Calculated properties

dissociation of adsorbed CCO into adsorbed C2 and O on Ru(0001) | harmonic transition-state theory on RPBE//rev-vdW-DF2 | log10 of the forward rate coefficient in s⁻¹ at 200 °C -12.1 | log10 of the forward rate coefficient in s⁻¹ at 300 °C -7.9 | log10 of the forward rate coefficient in s⁻¹ at 400 °C -5.0 | log10 of the reverse rate constant in s⁻¹ at 300 °C, per site at unit coverages -4.5
the reaction Al(CH3)Br* → Al(CH3)* + Br* on Mo(110) | harmonic transition-state theory on rev-vdW-DF2 (remark: this method missed its lab check on barriers; a bond is so stretched that an adsorbate may be little more than its pieces) | log10 of the forward rate coefficient in s⁻¹ at 200 °C 12.3 | log10 of the forward rate coefficient in s⁻¹ at 300 °C 12.3 | log10 of the forward rate coefficient in s⁻¹ at 400 °C 12.3
CH$_3$CH$_2$C(O)CHCHCHCH* + O* → CH$_3$CHC(O)CHCHCHCH* + OH* on Ir(111) | harmonic transition-state theory on optB88-vdW//rev-vdW-DF2 (remark: the same calculation in rev-vdW-DF2 missed its lab check on barriers; the barrier may be too low, as DFT didn't follow the whole path) | common logarithm of the rate constant of the forward reaction in s⁻¹ per site, at 200 °C and unit coverages 4.4 | common logarithm of the rate constant of the forward reaction in s⁻¹ per site, at 300 °C and unit coverages 5.8 | common logarithm of the rate constant of the forward reaction in s⁻¹ per site, at 400 °C and unit coverages 6.8 | log10 of the reverse rate constant in s⁻¹ at 300 °C, per site at unit coverages 5.8
dissociation of adsorbed SiCl$_2$ into adsorbed SiCl and Cl on Rh(111) | harmonic transition-state theory on optB88-vdW//rev-vdW-DF2 (remark: the same calculation in rev-vdW-DF2 missed its lab check on barriers) | log10 of the forward rate coefficient in s⁻¹ at 200 °C 11.6 | log10 of the forward rate coefficient in s⁻¹ at 300 °C 11.8 | log10 of the forward rate coefficient in s⁻¹ at 400 °C 11.9 | log10 of the reverse rate constant in s⁻¹ at 300 °C, per site at unit coverages 7.6 | reactive sticking coefficient at 300 °C (log10) 0.0